[rev-vdW-DF2] SiCl2F adsorbed on Co/Si-terminated CoSi2(110): d_min(Si–Co), adsorbate Si to surface Co = 2.22 Å, F–Si bond length in the adsorbate = 1.61 Å, Si–Cl bond length in the adsorbate = 2.14 Å
[rev-vdW-DF2] SiHI2 adsorbed on the PF3-precovered (4.3 nm⁻²), Co/Si-terminated CoSi(100) surface, surface cell area 1.17 nm²: d_min(Si–Co), adsorbate Si to surface Co = 2.23 Å, d_min(I–Si), adsorbate I to surface Si = 2.87 Å, longest I-Si bond length in the adsorbate = 2.65 Å, Si–H bond length in the adsorbate = 1.49 Å